Calculated properties

At the LDA + Kubo-Greenwood on PBEsol geometries level, randomly placed Sc atoms on Al sites in ScAl [Pm-3m] (6.1 per 100 lattice sites, or 12% of the Al sites, atoms at rest, averaged over directions) (remark: not checked against measurements; run without spin, though such a defect may be magnetic) shows a residual resistivity of 143 μΩ cm and a residual resistivity per defect concentration of 23 μΩ cm per % of sites.
At the transition-state theory on ωB97M-V//r2SCAN+rVV10 level, bis(cyclopentadienyl)dimethylhafnium adsorbed on a full inhibitor layer of trimethoxy(propyl)silane (bound by Si(nPr)(OMe)3 + H* → SiC5H13O2* + CH4O; 2.5 per nm²), less one molecule per cell, on amorphous HfO₂ with 6.7 OH/nm² (1.19 nm² supercell) (remark: not checked against measurements; one patch of a glass that a learned potential made; with estimated vibrations) shows a Arrhenius activation energy of molecular desorption (250 °C) of 1.08 eV, a log10 of the rate constant of molecular desorption in s⁻¹ (150 °C) of 4.9, a log10 of the rate constant of molecular desorption in s⁻¹ (250 °C) of 7.4 and a log10 of the rate constant of molecular desorption in s⁻¹ (350 °C) of 9.1.
According to transition-state theory on ωB97M-V//r2SCAN+rVV10, the reaction H2S(g) → SH* + H* (dissociative adsorption; SH goes to the Ga atom and H to the As atom) at a threefold atom at the trench's edge and the dimer atom that it bears (bare Ga and bare As) on clean GaAs(001)(2×4)-β2 (2.55 nm² surface cell) (remark: r2SCAN+rVV10 missed its lab check on barriers) has a log10 of the rate of crossing the barrier in s⁻¹ (from the gas at 1 Torr, per free site, 400 °C) of 0.5, a log10 of the rate of crossing the barrier in s⁻¹ (from the gas at 1 Torr, per free site, 550 °C) of 0.9, a log10 of the rate of crossing the barrier in s⁻¹ (from the gas at 1 Torr, per free site, 700 °C) of 1.2, a log10 of the rate constant of crossing the barrier in s⁻¹ (from the adsorbed state, 400 °C) of 6.1, a log10 of the rate constant of crossing the barrier in s⁻¹ (from the adsorbed state, 550 °C) of 7.3 and a log10 of the rate constant of crossing the barrier in s⁻¹ (from the adsorbed state, 700 °C) of 8.2.
At the RPBE//rev-vdW-DF2 level, C₂H₄/Ru(0001) (remark: the same calculation in rev-vdW-DF2 missed its lab check) shows an adsorption energy (negative if bound) of -0.53 eV and a formation energy (against CH4(g) and H2(g)) of 1.89 eV.